Computed values

monoclinic YSc4Al3N8 (Pm) | PBEsol | crystal density: 4.526 g/cm³ | mean nearest-neighbor separation: 2.141 Å | a: 5.395 Å | b lattice parameter: 3.100 Å | lattice constant c: 10.27 Å | β angle of the conventional unit cell: 99.49 °
monoclinic Ga3Al3Sb3Bi2As (Cm) | PET-MAD-S 1.6 (machine-learned potential) | G_Hill: 29.27 GPa | E_Hill: 73.39 GPa | largest normal-mode wavenumber at the simulation cell's Brillouin-zone center: 329.9 cm⁻¹ | ΔE_mix vs. R3m GaAlSbBi and R3m GaAlSbAs: -0.042 meV/atom
orthorhombic LiAuS (Fddd) | PBE+D3(BJ) | calculated largest spacing between adjacent energy levels near the Fermi level: 1.581 eV | calculated energy of the lowest unoccupied state relative to the highest occupied state: 1.581 eV
tetragonal SnPbO2 (P4/nmm), two-dimensional structure, 4 layers | rev-vdW-DF2 | electron affinity (EA): 4.03 eV
TiN | PBE | mean density of states in a window of roughly ±0.2 eV centred on EF: 0.426 states/eV per atom | mean Fermi velocity ⟨vF⟩: 6.994 10⁵ m/s
wurtzite MgO (10-10), 8.6 Å film | MS2 | electron affinity (EA): 2.40 eV; vs experimental value: MgO (Fm-3m): electron affinity 0.85 eV
tetragonal Ba2ScTaO6 (P4/mmm), neutral V(O) (next to 2 Sc), 30-atom cell | r²SCAN (remark: doubtful: the moment doesn't fit the electron count, so bands are partly filled on this k-mesh) | total spin moment per cell: 1.125 μ_B | maximum local spin moment: 0.037 μ_B
SrTe, thin (001)-oriented layer, about 13 Å thick, with Ba for the outermost Sr | HSE06@PBE | calculated band-gap energy: 2.34 eV
orthorhombic ZrPtSi2 (Pmma), neutral V(Zr), 32-atom cell | PBE | mean density of states in a window of roughly ±0.4 eV centred on EF: 0.480 states/eV per atom
orthorhombic Mg3ZnF8 (Immm) | SevenNet-l3i5+D3(BJ) (machine-learned potential) | G_Hill: 46.19 GPa | E_Hill: 119.4 GPa | largest normal-mode wavenumber at the simulation cell's Brillouin-zone center: 509.9 cm⁻¹ | ΔE_mix vs. P42/mnm MgF2 and P42/mnm ZnF2: 2.267 meV/atom | Poisson's ratio (Voigt–Reuss–Hill average): 0.292 | longitudinal acoustic velocity (polycrystalline average): 6.650 km/s
Sb4S3Se3 (Pmc21), sheet, 2 layers | HSE06@PBE (remark: doubtful) | electron affinity (EA): 4.18 eV
tetragonal InGa3Al2N6 (P-4m2), Hg(In), 1 in 4 | PBE | a: 3.226 Å | lattice constant c: 13.90 Å | average distance from the impurity site to the 4 nearest atoms: 2.253 Å | volumetric strain based on volume per atom: 0.328 %